Computed values

According to r2SCAN, Ta substituting for Ti in TiV5Pd2 in P-4m2 (1 in 4) has an a of 4.818 Å, a c lattice constant of 4.853 Å, an average of the 14 shortest interatomic distances from the doping site of 2.824 Å and a relative change in volume per atom of 0.578 %.

At the LDA level, the (110) surface of K2PdF4 in C2/m (15.0 Å film) shows an ionization energy of 4.79 eV.

According to PBEsol, As_Ag⁰ in CaAgAsO₄ in Cmcm (28-atom cell, from the pure elements) has a formation energy E_f of 1.96 eV.

At the r2SCAN level, GaPTe2Se2 in P1 shows a bulk modulus K of 18 GPa.

According to MACE-MPA-0 (machine-learned potential), ordered ScP₀.₅As₀.₅(112̄0) in R3̄m (7.5 Å film) has a surface formation energy of 1.36 J m⁻².

At the r2SCAN+SOC level, Ti₄TaRu(010) in C2/m (11.1 Å film) shows an E_vac − EF of 4.45 eV.

According to HSE06, a neutral Si vacancy (site 2 of 2) in BaSr2Mn2Si4O14 in C2 (46-atom cell) (remark: doubtful) has a mean outward NN displacement Δr around the defect of 0.314 Å and a maximum displacement of a host atom from its unrelaxed position of 0.475 Å.

At the rev-vdW-DF2 level, P_Se (site 1 of 5) in ordered W₀.₇₅Mo₀.₂₅S₀.₇₅Se₁.₂₅ in P3m1 (1 in 15) (remark: doubtful) shows a total magnetization of the cell of 0.185 μB and a largest on-site spin moment of 0.031 μB.

At the MACE-MPA-0 (machine-learned potential) level, triclinic CaGe₂O₅ (remark: doubtful) shows a formation enthalpy of -2.24 eV/atom.

At the DD-r2SCANH level, Te substituting for S (site 2 of 2) in CdHgS2 in Pmc21 (1 in 16) shows a calculated maximum gap around the Fermi energy of 1.381 eV and a calculated gap between the highest occupied and lowest unoccupied levels of 1.381 eV.

At the HSE03 level, Hf₂NbS₃Te₃ in P3m1 shows a DOS near EF (about ±0.4 eV) of 0.365 states/eV per atom.

At the HSE06 level, Nb7B6S in C2 (middle pair) shows a DOS near EF (about ±0.4 eV) of 0.315 states/eV per atom.

According to r2SCAN, a neutral Ge-on-Co antisite (6-fold site) in Zr4Co7Ge6 in Im-3m (34-atom cell, from the pure elements) has a formation energy E_f of 3.33 eV.

According to PBEsol, IrCoCu₂Al₆ in P3m1 has a bulk modulus K of 137 GPa.

At the HSE06 level, a neutral I vacancy (next to 2 K, 3 Rb and 1 Tl) in Rb2KTlI4 in P2/m (32-atom cell) shows a mean outward NN displacement Δr around the defect of -0.061 Å and a maximum displacement of a host atom from its unrelaxed position of 0.557 Å.

At the MACE-MPA-0 (machine-learned potential) level, V_Cu⁰ in Ti₃Cu in Pm3̄n (32-atom cell, Ti-rich) shows a formation energy E_f of 2.04 eV.

According to PBEsol, a neutral V vacancy in VPd2NiGe2 in P-4m2 (24-atom cell, from the pure elements) has a formation energy E_f of -0.10 eV.

At the LDA level, ordered W₀.₅Mo₀.₅Ge₂(010) in Cmmm (4.1 Å film) shows an E_vac − EF of 4.72 eV.

According to r2SCAN+SOC, V_Zr⁰ (site 3 of 4) in ordered Hf₀.₃₇₅Zr₀.₅Ti₀.₁₂₅N in Cm (48-atom cell, from the pure elements) (remark: doubtful: it includes the strain energy of another functional's geometry) has a formation energy E_f of 2.45 eV.

At the HSE06 level, AgSnMnTe₃(100) in P2₁/m (15.1 Å film) (remark: doubtful: it includes the strain energy of another functional's geometry) shows a surface formation energy of 0.18 J m⁻².

At the Stillinger-Weber (force field) level, ordered Cd₀.₇₅Hg₀.₂₅S in Amm2 shows a bulk modulus K of 63 GPa.

According to PBEsol, ZrPd₂Au(100) in I4/mmm (6.0 Å film) has a DOS near EF (about ±0.2 eV) of 0.894 states/eV per atom.

According to HSE06, Al_Ge in ordered SrZnGe₀.₅Sn₀.₅ in P6̄m2 (1 in 4) has a DOS near EF (about ±0.4 eV) of 0.219 states/eV per atom.

According to PET-OMAD-S (machine-learned potential), Ta_Nb in NbRh₂Pt in P4/mmm (1 in 8) has an energy of substitution of -0.32 eV.

According to r2SCAN+SOC, Al_Mg in Ca₄MgAu in F4̄3m (1 in 4) has a DOS near EF (about ±0.4 eV) of 0.803 states/eV per atom.

According to TPSSh, KNaTa2O6 in Fm-3m has a calculated maximum gap around the Fermi energy of 3.098 eV and a calculated gap between the highest occupied and lowest unoccupied levels of 3.098 eV.

At the r2SCAN level, Al_Si (9-fold site) in Y₃Pt₂Si₃ in Cmcm (1 in 18) shows a DOS near EF (about ±0.4 eV) of 0.350 states/eV per atom.

At the HSE06 level, a (010) slab of Al₂O₃ (aluminum(III) oxide) in P2₁/c (18.0 Å film) shows a conduction band minimum below the vacuum level of 3.54 eV. Experimentally, Al2O3 (phase not stated) has an electron affinity of 1.35 eV.

According to HSE06, PtCdAg₃ in Cm has a DOS near EF (about ±0.4 eV) of 0.248 states/eV per atom and an alloy formation enthalpy from the I4/m parent compounds PtAg₄ and PtCd₄ of -53.67 meV/atom.

At the r2SCAN level, Scᵢ⁰ in Sc₃Cu in Immm (36-atom cell) shows a maximum displacement of a host atom from its unrelaxed position of 0.903 Å.

At the PBEsol level, Mn_Pt in PtCoO₂ in R3̄m (1 in 7) shows an energy of substitution of -0.92 eV.

According to PBEsol, ordered Ta₁.₅Nb₂.₅N₃ in Amm2 has a DOS near EF (about ±0.4 eV) of 0.368 states/eV per atom, a polycrystalline shear modulus in the Voigt-Reuss-Hill approximation of 153.0 GPa, an aggregate Young's modulus Y (VRH) of 394.6 GPa, a highest phonon frequency at q = 0 for the cell used in the calculation of 625.4 cm-1, an alloy formation enthalpy from the I4/mmm parent compounds Nb₄N₃ and Ta₄N₃ of -2.731 meV/atom and a Poisson's ratio (Hill) of 0.290.